{"compound": "bcc Mo Σ5 (001) twist grain boundary containing Si", "system": "0.99 nm² per solute atom", "method": "r2SCAN", "remark": "not checked against measurements", "free-surface segregation energy from a substitutional site in bulk Mo (negative if bound) (solute at its most stable site on either fracture surface) [eV]": -1.87}
{"compound": "Si at the Mo(110)/β-Si3N4(0001) coincidence interface", "system": "areal solute density 1/1.05 nm⁻², commensurate 15:2 surface cells, θ = 19.5°, ε(Si3N4) = 3.6%, 1.5%", "method": "r2SCAN", "remark": "not checked against measurements; an idealized interface, with no sites tried inside the Si3N4; the fracture surfaces are metastable", "free-surface segregation energy from a substitutional site in bulk Mo (negative if bound) (solute on the Mo fracture surface) [eV]": -1.21}
{"compound": "Mn at the Mo(110)/TaN(0001) coincidence interface with Ta-terminated WC-type TaN", "system": "areal solute density 1/1.05 nm⁻², commensurate 15:14 surface cells, θ = 0.4°, ε(TaN) = 1.4%, -0.7%", "method": "r2SCAN", "remark": "not checked against measurements; an idealized interface, with no sites tried inside the TaN; the host has moments that may be an artifact", "free-surface segregation energy from a substitutional site in bulk Mo (negative if bound) (solute on the TaN fracture surface) [eV]": -0.53}
{"compound": "tantalum segregated at the Mo(110)∥Si-terminated 3C-SiC(111) coincidence interface", "system": "areal solute density 1/0.84 nm⁻², commensurate 6:5 surface cells, θ = 19.5°, ε(SiC) = 2.3%, 0.2%", "method": "r2SCAN", "remark": "not checked against measurements; an idealized interface, with no sites tried inside the SiC", "free-surface segregation energy from a substitutional site in bulk Mo (negative if bound) (solute on the Mo fracture surface) [eV]": 0.02}
{"compound": "Ta at the coincidence-site interface joining Mo(110) to TiN(001)", "system": "areal solute density 1/0.84 nm⁻², commensurate 12:10 surface cells, θ = 26.2°, ε(TiN) = -1.9%, -4.1%", "method": "r2SCAN", "remark": "not checked against measurements; an idealized interface, with no sites tried inside the TiN; the fracture surfaces are metastable", "free-surface segregation energy from a substitutional site in bulk Mo (negative if bound) (solute on the Mo fracture surface) [eV]": -0.02}
{"compound": "Mg at the coincidence interface of Mo(110) with Ru(0001)", "system": "one solute atom per 1.05 nm², matched at 15:16 surface cells, rotated by 24.7°, Ru strained by 3% and 0.9%", "method": "r2SCAN", "remark": "not checked against measurements; an idealized interface, with no sites tried inside the Ru", "free-surface segregation energy from a substitutional site in bulk Mo (negative if bound) (solute on the Mo fracture surface) [eV]": -1.30}
{"compound": "solute Mn at the Mo(110)/bcc-Ta(110) CSL heterointerface", "system": "one solute per 0.63 nm² of interface, lattice-matched at 9:8 surface cells with a 19.5° twist, mismatch strain of 1.1% and 1.1% taken up by Ta", "method": "r2SCAN", "remark": "not checked against measurements; an idealized interface, with no sites tried inside the Ta; an atom of the conductor has entered the other material", "free-surface segregation energy from a substitutional site in bulk Mo (negative if bound) (solute on the Ta fracture surface) [eV]": -1.38}